Calculated properties

We ran a collision-limit estimate on r2SCAN-D4//PBE0-D3(BJ) on the gas-phase reaction PdMe2(tmeda) → PdMe(tmeda) + Me (tmeda: tetramethylethylenediamine) (remark: not checked against measurements) and found that its maximum possible log10 k∞ at 200 °C, k∞ in s⁻¹ is -8.3, its maximum possible log10 k∞ at 300 °C, k∞ in s⁻¹ is -3.4 and its maximum possible log10 k∞ at 400 °C, k∞ in s⁻¹ is -0.1.
We ran HSE06 on r2SCAN geometries on an O atom (neighbours Ga at 1.80 Å (which has 3 O), Zn at 1.90 Å (4 O), In at 2.12 Å (5 O); 2.81 Å from the defect) at an O vacancy holding one H (charge +1; as H on metal; the missing O was bonded to 2 Ga and 1 Zn; nearest metals Ga at 1.8 Å, Ga at 1.9 Å, Zn at 2.6 Å, Zn at 3.0 Å and Zn at 3.2 Å) in underdense amorphous InGaZnO4 of density 5.24 g/cm³ (remark: such values missed their lab check; a learned potential made the glass) and found that its ¹⁷O quadrupolar coupling constant C_Q is -4.49 MHz and its asymmetry parameter of the nuclear quadrupole interaction is 0.67.
When the aqueous etch step in which water breaks the Ge-O bond of Ge(OH)2F-OSiH3 (cluster model for SiGe oxide) (3 further explicit waters, in pure water, associative path) is calculated with ωB97M-V/C-PCM//B3LYP-D4 (remark: this method missed its lab check; in ωB97M-V/SMD it lies below a neighboring minimum, so is no barrier from that side), the relative Gibbs energy of TS2 (hydrogen transfer, 25 °C, separated reactants as zero) is 4.8 kJ/mol and the Gibbs free energy change at 25 °C from the isolated reactants to the third transition state (transfer of hydrogen) is 14.8 kJ/mol.
We ran scalar-relativistic PBE0 on a neutral Ti atom interacting with a neutral Nb atom in vacuum (lowest electronic state found, relative to the separate atoms) (remark: not checked against measurements) and found that its E_int at R = 1.2 Å is 38.38 eV, its E_int at R = 1.3 Å is 21.67 eV, its E_int at R = 1.4 Å is 11.25 eV, its E_int at R = 1.5 Å is 4.996 eV, its E_int at R = 1.6 Å is 1.184 eV and its E_int at R = 1.8 Å is -1.842 eV.